Relaxed structures from a DFT study of the etch step (*As)(*Cl)GaCl2 → the surface without it + GaCl3(g) (GaCl3 leaving; once the site has reacted with 3 Cl2) on bare In0.5Ga0.5As(110)

They can include metastable forms and reference structures, such as a clean host or a free molecule. Learned potentials proposed many of the starting structures, and made any amorphous part.

A slab (As30Cl2Ga15In15), relaxed in r2SCAN+rVV10 with the first 24 atoms held:
62
Lattice="10.1604 0 0 -0.0606 14.3474 0 0 0 22.5" pbc="T T F"
As 9.29 2.441 6
As 2.495 7.223 6.001
As 5.863 12.005 6.002
As 2.868 0.101 6.187
As 6.235 4.884 6.186
As 9.6 9.665 6.185
In 0.324 0.246 6.726
In 3.692 5.027 6.726
In 7.057 9.808 6.729
Ga 7.025 2.679 6.833
Ga 0.23 7.46 6.834
Ga 3.598 12.243 6.835
As 5.894 1.146 8.337
In 0.028 3.471 8.277
As 9.26 5.927 8.338
In 3.393 8.253 8.278
As 2.467 10.711 8.339
In 6.761 13.036 8.279
Ga 3.418 1.101 8.382
Ga 6.785 5.884 8.382
Ga -0.008 10.668 8.379
As 2.648 3.445 8.492
As 6.013 8.226 8.495
As 9.381 13.01 8.493
As 5.927 4.767 10.432
As 9.291 9.547 10.429
As 2.505 14.326 10.444
As 9.449 2.241 10.49
In 6.82 2.309 10.498
Ga 3.448 4.692 10.488
In 0.045 7.089 10.491
As 2.67 7.054 10.537
Ga 6.804 9.476 10.491
In 3.431 11.867 10.489
Ga 0.028 14.237 10.486
As 6.057 11.851 10.551
Ga 0.129 3.52 12.415
As 2.573 3.519 12.494
As 5.904 8.273 12.458
As 9.258 13.072 12.475
As 9.41 5.801 12.636
Ga 3.441 8.241 12.593
As 2.646 10.59 12.64
Ga 6.772 13.041 12.636
In 3.477 1.046 12.694
As 6.1 1.057 12.656
In 6.769 5.794 12.721
In 0.014 10.604 12.692
Ga 0.332 7.367 14.144
In 7.029 9.787 14.224
Ga 3.747 12.131 14.162
In 0.453 0.047 14.278
In 3.637 5.051 14.311
As 9.311 2.356 14.364
Ga 6.741 2.431 14.616
As 2.665 7.408 14.788
As 6.076 12.128 14.821
As 6.107 4.739 15.035
As 9.495 9.416 14.963
As 2.829 14.214 15.032
Cl 0.073 3.586 15.955
Cl 6.416 1.225 16.41

A slab (As30Cl2Ga15In15), relaxed in r2SCAN+rVV10 with the first 24 atoms held:
62
Lattice="10.1604 0 0 -0.0606 14.3474 0 0 0 22.5" pbc="T T F"
As 9.29 2.441 6
As 2.495 7.223 6.001
As 5.863 12.005 6.002
As 2.868 0.101 6.187
As 6.235 4.884 6.186
As 9.6 9.665 6.185
In 0.324 0.246 6.726
In 3.692 5.027 6.726
In 7.057 9.808 6.729
Ga 7.025 2.679 6.833
Ga 0.23 7.46 6.834
Ga 3.598 12.243 6.835
As 5.894 1.146 8.337
In 0.028 3.471 8.277
As 9.26 5.927 8.338
In 3.393 8.253 8.278
As 2.467 10.711 8.339
In 6.761 13.036 8.279
Ga 3.418 1.101 8.382
Ga 6.785 5.884 8.382
Ga -0.008 10.668 8.379
As 2.648 3.445 8.492
As 6.013 8.226 8.495
As 9.381 13.01 8.493
As 5.908 4.718 10.372
As 9.288 9.555 10.441
As 2.571 -0.001 10.457
In 6.862 2.271 10.498
As 9.479 2.265 10.528
Ga 3.429 4.693 10.479
In 0.039 7.093 10.495
As 2.666 7.054 10.537
Ga 6.8 9.488 10.484
As 6.045 11.849 10.541
In 3.42 11.882 10.487
Ga 0.02 14.245 10.502
As 2.535 3.496 12.46
In 6.834 5.88 12.515
As 5.884 8.308 12.47
As 9.262 13.108 12.508
Ga 0.052 3.413 12.604
As 9.444 5.785 12.647
Ga 3.419 8.255 12.582
As 2.632 10.595 12.635
Ga 6.785 13.031 12.612
In 3.493 1.038 12.738
As 6.116 1.047 12.659
In 0.002 10.649 12.7
Ga 0.269 7.413 14.152
Ga 3.717 12.156 14.155
In 0.342 0.247 14.292
In 3.422 5.116 14.26
In 7.011 9.809 14.251
As 5.96 4.41 14.546
Ga 7.199 2.145 14.594
As 9.575 2.616 14.823
As 2.621 7.478 14.818
As 6.049 12.148 14.807
As 9.478 9.462 14.977
As 2.745 14.203 15.006
Cl 6.812 5.687 16.137
Cl 6.454 1.22 16.425

A slab (As30Cl2Ga15In15), relaxed in r2SCAN+rVV10 with the first 24 atoms held:
62
Lattice="10.1604 0 0 -0.0606 14.3474 0 0 0 25" pbc="T T F"
As 9.29 2.441 6
As 2.495 7.223 6.001
As 5.863 12.005 6.002
As 2.868 0.101 6.187
As 6.235 4.884 6.186
As 9.6 9.665 6.185
In 0.324 0.246 6.726
In 3.692 5.027 6.726
In 7.057 9.808 6.729
Ga 7.025 2.679 6.833
Ga 0.23 7.46 6.834
Ga 3.598 12.243 6.835
As 5.894 1.146 8.337
In 0.028 3.471 8.277
As 9.26 5.927 8.338
In 3.393 8.253 8.278
As 2.467 10.711 8.339
In 6.761 13.036 8.279
Ga 3.418 1.101 8.382
Ga 6.785 5.884 8.382
Ga -0.008 10.668 8.379
As 2.648 3.445 8.492
As 6.013 8.226 8.495
As 9.381 13.01 8.493
As 5.927 4.764 10.43
As 9.292 9.548 10.428
As 2.504 14.326 10.445
As 9.45 2.239 10.488
In 6.822 2.307 10.5
Ga 3.448 4.691 10.488
In 0.044 7.089 10.49
As 2.67 7.054 10.537
Ga 6.804 9.476 10.492
In 3.428 11.867 10.491
As 6.055 11.851 10.549
Ga 0.027 14.235 10.488
Ga 0.124 3.513 12.417
As 2.57 3.519 12.494
As 5.901 8.272 12.458
As 9.258 13.068 12.475
As 9.408 5.797 12.633
Ga 3.438 8.241 12.595
As 2.647 10.59 12.643
Ga 6.772 13.039 12.634
In 3.476 1.048 12.694
As 6.098 1.053 12.656
In 6.766 5.793 12.719
In 0.014 10.599 12.697
Ga 0.33 7.365 14.137
In 7.022 9.784 14.226
Ga 3.748 12.132 14.165
In 0.45 0.047 14.278
In 3.634 5.05 14.311
As 9.307 2.355 14.366
Ga 6.735 2.43 14.616
As 2.661 7.406 14.789
As 6.076 12.127 14.82
As 6.105 4.739 15.034
As 9.489 9.41 14.963
As 2.826 14.213 15.031
Cl 0.075 3.588 15.953
Cl 6.41 1.224 16.411

A slab (As30Cl4Ga15In15), relaxed in r2SCAN+rVV10 with the first 24 atoms held:
64
Lattice="10.1604 0 0 -0.0606 14.3474 0 0 0 25" pbc="T T F"
As 9.29 2.441 6
As 2.495 7.223 6.001
As 5.863 12.005 6.002
As 2.868 0.101 6.187
As 6.235 4.884 6.186
As 9.6 9.665 6.185
In 0.324 0.246 6.726
In 3.692 5.027 6.726
In 7.057 9.808 6.729
Ga 7.025 2.679 6.833
Ga 0.23 7.46 6.834
Ga 3.598 12.243 6.835
As 5.894 1.146 8.337
In 0.028 3.471 8.277
As 9.26 5.927 8.338
In 3.393 8.253 8.278
As 2.467 10.711 8.339
In 6.761 13.036 8.279
Ga 3.418 1.101 8.382
Ga 6.785 5.884 8.382
Ga -0.008 10.668 8.379
As 2.648 3.445 8.492
As 6.013 8.226 8.495
As 9.381 13.01 8.493
As 5.919 4.723 10.383
As 9.284 9.554 10.435
In 6.823 2.275 10.524
As 9.456 2.251 10.51
Ga 3.443 4.667 10.501
As 2.684 7.04 10.527
In 0.064 7.093 10.484
Ga 6.807 9.484 10.471
In 3.41 11.88 10.489
As 6.045 11.854 10.545
Ga 0.03 14.251 10.497
As 2.504 14.335 10.458
Ga 0.179 3.548 12.425
As 5.865 8.194 12.356
As 2.613 3.582 12.528
Ga 6.857 13.149 12.517
As 9.415 5.818 12.607
Ga 3.405 8.127 12.65
As 2.605 10.514 12.593
As 9.329 13.144 12.568
In 3.438 1.094 12.711
As 6.062 1.09 12.726
In 6.758 5.721 12.652
In -0.027 10.621 12.704
Ga 0.39 7.285 14.169
In 7.182 9.368 14.192
Ga 3.444 12.136 14.151
As 5.908 11.711 14.332
In 0.448 0.211 14.434
As 9.243 2.474 14.381
Ga 6.707 2.54 14.668
In 3.573 4.824 14.676
As 2.696 7.32 14.838
As 6.169 4.861 14.99
As 9.585 9.373 15.017
As 2.862 14.252 15.11
Cl 9.759 3.872 15.981
Cl 6.675 12.541 16.2
Cl 2.883 3.157 16.273
Cl 6.41 1.478 16.534

A slab (As30Cl4Ga15In15), relaxed in r2SCAN+rVV10 with the first 24 atoms held:
64
Lattice="10.1604 0 0 -0.0606 14.3474 0 0 0 25" pbc="T T F"
As 9.29 2.441 6
As 2.495 7.223 6.001
As 5.863 12.005 6.002
As 2.868 0.101 6.187
As 6.235 4.884 6.186
As 9.6 9.665 6.185
In 0.324 0.246 6.726
In 3.692 5.027 6.726
In 7.057 9.808 6.729
Ga 7.025 2.679 6.833
Ga 0.23 7.46 6.834
Ga 3.598 12.243 6.835
As 5.894 1.146 8.337
In 0.028 3.471 8.277
As 9.26 5.927 8.338
In 3.393 8.253 8.278
As 2.467 10.711 8.339
In 6.761 13.036 8.279
Ga 3.418 1.101 8.382
Ga 6.785 5.884 8.382
Ga -0.008 10.668 8.379
As 2.648 3.445 8.492
As 6.013 8.226 8.495
As 9.381 13.01 8.493
As 5.926 4.679 10.365
As 9.279 9.559 10.436
As 9.411 2.238 10.487
Ga 3.458 4.717 10.452
In 0.032 7.101 10.492
As 2.659 7.059 10.54
Ga 6.788 9.505 10.483
In 3.438 11.869 10.487
Ga 0.049 14.25 10.495
As 2.532 14.336 10.463
In 6.764 2.173 10.586
As 6.061 11.881 10.567
As 2.583 3.442 12.371
Ga 0.128 3.513 12.38
As 5.882 8.292 12.445
In 6.798 5.843 12.522
As 9.228 13.097 12.476
Ga 3.419 8.229 12.602
As 2.634 10.582 12.639
Ga 6.72 13.161 12.647
In 3.648 1.009 12.701
As 9.421 5.807 12.659
In -0.003 10.634 12.696
As 6.247 1.204 12.917
Ga 0.283 7.422 14.172
In 6.992 9.77 14.25
Ga 3.742 12.117 14.165
In 0.483 0.018 14.257
In 3.18 4.971 14.339
As 9.611 2.484 14.56
As 5.881 4.697 14.765
As 2.624 7.433 14.823
As 6.061 12.124 14.816
As 9.465 9.463 14.974
As 2.85 14.207 15.022
Cl 1.103 3.455 15.791
Ga 7.547 3.189 15.926
Cl 6.162 6.567 15.942
Cl 6.624 1.352 16.585
Cl 8.387 4.369 17.521

A slab (As30Cl4Ga15In15), relaxed in r2SCAN+rVV10 with the first 24 atoms held:
64
Lattice="10.1604 0 0 -0.0606 14.3474 0 0 0 25" pbc="T T F"
As 9.29 2.441 6
As 2.495 7.223 6.001
As 5.863 12.005 6.002
As 2.868 0.101 6.187
As 6.235 4.884 6.186
As 9.6 9.665 6.185
In 0.324 0.246 6.726
In 3.692 5.027 6.726
In 7.057 9.808 6.729
Ga 7.025 2.679 6.833
Ga 0.23 7.46 6.834
Ga 3.598 12.243 6.835
As 5.894 1.146 8.337
In 0.028 3.471 8.277
As 9.26 5.927 8.338
In 3.393 8.253 8.278
As 2.467 10.711 8.339
In 6.761 13.036 8.279
Ga 3.418 1.101 8.382
Ga 6.785 5.884 8.382
Ga -0.008 10.668 8.379
As 2.648 3.445 8.492
As 6.013 8.226 8.495
As 9.381 13.01 8.493
Ga 3.471 4.73 10.438
As 5.932 4.679 10.367
As 9.267 9.568 10.433
As 9.423 2.232 10.498
In 0.052 7.128 10.457
As 2.67 7.064 10.543
Ga 6.774 9.509 10.486
In 3.423 11.848 10.501
Ga 0.048 14.245 10.495
As 2.531 14.323 10.462
In 6.772 2.172 10.603
As 6.047 11.884 10.564
As 2.625 3.446 12.358
Ga 0.168 3.534 12.363
As 5.848 8.319 12.45
In 6.807 5.894 12.493
As 9.208 13.059 12.455
As 9.425 5.81 12.552
Ga 3.377 8.197 12.648
Ga 6.704 13.149 12.647
In 3.65 0.999 12.692
In -0.034 10.578 12.729
As 2.605 10.557 12.65
As 6.248 1.194 12.945
Ga 3.725 12.091 14.159
In 0.412 14.291 14.232
In 6.983 9.74 14.287
In 3.144 4.96 14.36
Ga 0.124 7.21 14.363
As 9.72 2.508 14.57
As 5.945 4.834 14.799
As 6.041 12.111 14.813
As 2.545 7.396 14.86
As 9.449 9.413 14.99
As 2.836 14.19 15.009
Cl 1.349 3.211 15.807
Ga 8.053 3.946 15.816
Cl 5.997 6.742 15.96
Cl 9.339 5.825 16.231
Cl 7.722 3.055 17.742

A slab (As30Cl6Ga15In15), relaxed in r2SCAN+rVV10 with the first 24 atoms held:
66
Lattice="10.1604 0 0 -0.0606 14.3474 0 0 0 25" pbc="T T F"
As 9.29 2.441 6
As 2.495 7.223 6.001
As 5.863 12.005 6.002
As 2.868 0.101 6.187
As 6.235 4.884 6.186
As 9.6 9.665 6.185
In 0.324 0.246 6.726
In 3.692 5.027 6.726
In 7.057 9.808 6.729
Ga 7.025 2.679 6.833
Ga 0.23 7.46 6.834
Ga 3.598 12.243 6.835
As 5.894 1.146 8.337
In 0.028 3.471 8.277
As 9.26 5.927 8.338
In 3.393 8.253 8.278
As 2.467 10.711 8.339
In 6.761 13.036 8.279
Ga 3.418 1.101 8.382
Ga 6.785 5.884 8.382
Ga -0.008 10.668 8.379
As 2.648 3.445 8.492
As 6.013 8.226 8.495
As 9.381 13.01 8.493
Ga 3.506 4.715 10.422
As 5.951 4.686 10.417
Ga 6.804 9.522 10.436
As 9.282 9.567 10.439
As 2.578 0.001 10.457
As 2.613 7.029 10.498
In -0.015 7.102 10.486
In 3.43 11.89 10.479
As 6.056 11.867 10.548
Ga 0.044 14.245 10.507
In 6.79 2.164 10.609
As 9.464 2.252 10.562
As 5.877 8.317 12.34
As 2.728 3.54 12.409
Ga 0.277 3.565 12.427
Ga 3.437 8.358 12.398
As 9.266 5.726 12.535
As 9.219 13.066 12.488
As 2.575 10.622 12.62
Ga 6.691 13.101 12.642
In 3.657 1.009 12.677
In 6.619 5.825 12.696
In 10.083 10.566 12.762
As 6.238 1.12 12.9
Ga 3.786 12.045 14.158
In 0.54 14.207 14.241
As 2.265 7.224 14.311
Ga 9.945 7.215 14.291
In 6.853 9.633 14.329
In 3.579 4.937 14.441
As 0.062 2.49 14.706
As 6.077 12.055 14.814
As 9.348 9.413 15.017
As 2.941 14.135 15.01
As 6 5.47 15.351
Cl 1.935 3.154 15.839
Cl 6.855 2.821 15.921
Cl 5.716 7.743 15.884
Cl 2.524 8.521 16.066
Cl 9.302 5.786 16.306
Ga 8.876 3.529 16.441
Cl 9.398 3.012 18.441

A slab (As30Cl6Ga15In15), relaxed in r2SCAN+rVV10 with the first 24 atoms held:
66
Lattice="10.1604 0 0 -0.0606 14.3474 0 0 0 25" pbc="T T F"
As 9.29 2.441 6
As 2.495 7.223 6.001
As 5.863 12.005 6.002
As 2.868 0.101 6.187
As 6.235 4.884 6.186
As 9.6 9.665 6.185
In 0.324 0.246 6.726
In 3.692 5.027 6.726
In 7.057 9.808 6.729
Ga 7.025 2.679 6.833
Ga 0.23 7.46 6.834
Ga 3.598 12.243 6.835
As 5.894 1.146 8.337
In 0.028 3.471 8.277
As 9.26 5.927 8.338
In 3.393 8.253 8.278
As 2.467 10.711 8.339
In 6.761 13.036 8.279
Ga 3.418 1.101 8.382
Ga 6.785 5.884 8.382
Ga -0.008 10.668 8.379
As 2.648 3.445 8.492
As 6.013 8.226 8.495
As 9.381 13.01 8.493
As 5.94 4.682 10.413
Ga 6.76 9.543 10.442
As 9.248 9.527 10.39
As 2.587 0.012 10.477
As 9.445 2.237 10.492
Ga 3.478 4.718 10.454
As 2.632 7.046 10.523
In 0.018 7.077 10.491
In 3.419 11.889 10.492
Ga 0.036 14.251 10.492
In 6.792 2.16 10.612
As 6.044 11.897 10.567
As 5.785 8.302 12.331
As 2.684 3.497 12.415
Ga 0.223 3.372 12.453
In 0.029 10.726 12.519
As 9.228 13.136 12.498
As 9.402 5.68 12.553
In 6.796 5.895 12.573
Ga 3.296 8.188 12.613
As 2.631 10.579 12.649
In 3.679 1.027 12.719
Ga 6.72 13.143 12.652
As 6.273 1.174 12.95
In 0.482 0.192 14.199
Ga 3.676 12.155 14.181
In 6.581 9.738 14.295
Ga 0.118 6.998 14.37
As 9.166 9.207 14.44
In 3.097 5.021 14.46
As 9.668 2.569 14.674
As 2.439 7.475 14.86
As 5.996 12.158 14.863
As 2.819 14.225 15.009
As 5.815 5.381 15.073
Cl 1.395 3.32 15.828
Cl 5.661 7.513 15.841
Cl 10.007 10.188 16.219
Cl 9.373 6.003 16.4
Ga 7.354 4.94 16.981
Cl 7.608 2.849 17.371
Cl 6.773 6.022 18.73

A slab (As30Cl3Ga14In15), relaxed in r2SCAN+rVV10 with the first 24 atoms held:
62
Lattice="10.1604 0 0 -0.0606 14.3474 0 0 0 25" pbc="T T F"
As 9.29 2.441 6
As 2.495 7.223 6.001
As 5.863 12.005 6.002
As 2.868 0.101 6.187
As 6.235 4.884 6.186
As 9.6 9.665 6.185
In 0.324 0.246 6.726
In 3.692 5.027 6.726
In 7.057 9.808 6.729
Ga 7.025 2.679 6.833
Ga 0.23 7.46 6.834
Ga 3.598 12.243 6.835
As 5.894 1.146 8.337
In 0.028 3.471 8.278
As 9.26 5.927 8.338
In 3.393 8.253 8.278
As 2.467 10.711 8.339
In 6.761 13.036 8.279
Ga 3.418 1.102 8.382
Ga 6.785 5.884 8.382
Ga -0.008 10.668 8.379
As 2.648 3.445 8.492
As 6.013 8.226 8.495
As 9.381 13.01 8.493
As 5.94 4.686 10.401
As 9.263 9.522 10.384
As 2.582 0.02 10.469
As 9.431 2.245 10.489
Ga 3.466 4.688 10.474
As 2.659 7.045 10.529
In 0.038 7.069 10.49
Ga 6.779 9.522 10.46
In 3.426 11.906 10.48
Ga 0.031 14.258 10.494
In 6.785 2.169 10.603
As 6.053 11.881 10.569
As 2.602 3.505 12.441
As 5.874 8.253 12.382
Ga 0.144 3.39 12.479
In 0.031 10.733 12.509
As 9.244 13.153 12.518
As 9.378 5.715 12.593
Ga 3.397 8.244 12.569
As 2.643 10.605 12.638
Ga 6.734 13.153 12.633
In 3.656 1.064 12.701
In 6.711 5.76 12.67
As 6.255 1.18 12.941
Ga 0.419 7.146 14.085
In 0.461 0.258 14.235
Ga 3.673 12.183 14.178
In 3.448 5.058 14.329
In 6.626 9.766 14.304
As 9.234 9.187 14.486
As 9.468 2.573 14.664
As 2.644 7.479 14.823
As 6.004 12.181 14.861
As 2.816 14.26 15.004
As 5.983 4.85 15.065
Cl 1.012 3.608 15.805
Cl 6.104 6.938 15.98
Cl 0.036 10.272 16.147

A slab (As30Cl3Ga14In15), relaxed in r2SCAN+rVV10 with the first 24 atoms held:
62
Lattice="10.1604 0 0 -0.0606 14.3474 0 0 0 25" pbc="T T F"
As 9.29 2.441 6
As 2.495 7.223 6.001
As 5.863 12.005 6.002
As 2.868 0.101 6.187
As 6.235 4.884 6.186
As 9.6 9.665 6.185
In 0.324 0.246 6.726
In 3.692 5.027 6.726
In 7.057 9.808 6.729
Ga 7.025 2.679 6.833
Ga 0.23 7.46 6.834
Ga 3.598 12.243 6.835
As 5.894 1.146 8.337
In 0.028 3.471 8.277
As 9.26 5.927 8.338
In 3.393 8.253 8.278
As 2.467 10.711 8.339
In 6.761 13.036 8.279
Ga 3.418 1.101 8.382
Ga 6.785 5.884 8.382
Ga -0.008 10.668 8.379
As 2.648 3.445 8.492
As 6.013 8.226 8.495
As 9.381 13.01 8.493
As 5.94 4.688 10.401
As 9.261 9.522 10.384
As 2.582 0.018 10.471
As 9.429 2.242 10.488
Ga 3.467 4.692 10.469
As 2.657 7.047 10.53
In 0.036 7.07 10.49
Ga 6.776 9.519 10.465
In 3.422 11.904 10.481
Ga 0.032 14.257 10.494
In 6.784 2.171 10.602
As 6.05 11.88 10.568
As 2.598 3.501 12.427
As 5.871 8.247 12.393
Ga 0.143 3.39 12.474
In 0.028 10.725 12.512
As 9.243 13.149 12.516
As 9.374 5.716 12.592
Ga 3.395 8.24 12.575
As 2.64 10.602 12.639
Ga 6.734 13.158 12.625
In 3.654 1.067 12.702
In 6.706 5.749 12.679
As 6.254 1.182 12.938
Ga 0.414 7.147 14.088
In 0.458 0.254 14.23
Ga 3.668 12.186 14.171
In 3.424 5.039 14.333
In 6.624 9.79 14.289
As 9.227 9.188 14.493
As 9.486 2.577 14.668
As 2.639 7.47 14.827
As 6.001 12.196 14.853
As 2.812 14.26 15.002
As 5.963 4.802 15.052
Cl 1.055 3.589 15.801
Cl 6.094 6.874 15.989
Cl 0.039 10.285 16.142
